Calculated properties

[r2SCAN meta-GGA] amorphous multicomponent oxide with In, Ga and Zn cations in a mole ratio of 1:1:2, H atom (neighbours Zn at 1.70 Å (which has 4 O), Ga at 1.96 Å (4 O); nearest O at 2.15 and 2.32 Å) at interstitial H (charge 0; as H on metal; nearest metals Zn at 1.7 Å, Ga at 2.0 Å, Zn at 2.3 Å, Ga at 2.5 Å and Ga at 3.4 Å) (remark: a learned potential made the glass; the structure isn't a minimum in HSE06; this form is never the stable one in HSE06): ¹H isotropic hyperfine coupling constant = 767 MHz, A_min(¹H) (hyperfine principal value of smallest magnitude) = 764 MHz, intermediate-magnitude principal value of the ¹H hyperfine tensor = 766 MHz, ¹H A-tensor principal value (largest by absolute value) = 770 MHz
[r2SCAN+rVV10] ZnMe2 adsorbed on bare Rh(111), coverage 1.01 per nm², reacted: split into ZnCH3 (on Rh) and CH3 (on Rh), 1 Zn-C bond opened: nonlocal correlation contribution to the adsorption energy (dispersion) = -0.46 eV
[transition-state theory on r2SCAN+rVV10] Si(100)-(2×1), with one OH and one H on each dimer, and every OH on the same side of the row, MoO2Cl2 adsorbed, 1.18 nm² cell (remark: not checked against measurements): Arrhenius E_des for intact molecular desorption at 250 °C = 0.84 eV, log10 of the attempt frequency for molecular desorption in s⁻¹ at 250 °C = 18.1, common logarithm of k_des in s⁻¹ for the molecularly adsorbed species leaving intact at 150 °C = 8.1, common logarithm of k_des in s⁻¹ for the molecularly adsorbed species leaving intact at 250 °C = 10.0, common logarithm of k_des in s⁻¹ for the molecularly adsorbed species leaving intact at 350 °C = 11.3, common logarithm of k_des in s⁻¹ for the molecularly adsorbed species leaving intact at 450 °C = 12.2
[r2SCAN+rVV10] amorphous Al2O3 with 7.2 OH/nm², reaction C11H19O2* + H* → Hthd at a full inhibitor layer of 2,2,6,6-tetramethyl-3,5-heptanedione (enol) (bound by Hthd + OH* → C11H19O2* + H2O; 1.8 per nm²), 1.11 nm² supercell (remark: this method missed its lab check on layers' densities and losses; one patch of a glass that a learned potential made; the slab has a lower form): heat of reaction at the DFT energy level (ΔE), to adsorbed products = 1.37 eV, ΔE_rxn to the separated products = 2.80 eV, E_des of the gaseous product = 1.44 eV